Computed values

formula	system	functional	remark	result
hydrolysis of Si(OSiH₃)₂(OCH₃)–OSiH₃ (a cluster mimicking SiO₂) at the Si–O bond promoted by H₃PO₄(aq)	associative attack at 1 molar etchant, with 3 more water molecules included explicitly	PBE0-D3(BJ)/SMD//B3LYP-D4	this method missed its lab check; the change with temperature is unreliable	log₁₀(k_TST/s⁻¹) per bond (80 °C, [etchant] = 1 M) -3.9; log₁₀(k_TST/s⁻¹) per bond (160 °C, [etchant] = 1 M) -3.0
oxidation of the Si-Si bond in the silicon cluster model Si(OH)₃-SiH₃ by Cl₂ in aqueous solution	one-step oxidation, [etchant] = 1 M, 3 extra explicit H2O	ωB97M-V/C-PCM//B3LYP-D4	this method missed its lab check; the change with temperature is unreliable	log₁₀(k_TST/s⁻¹) per bond (80 °C, [etchant] = 1 M) -1.4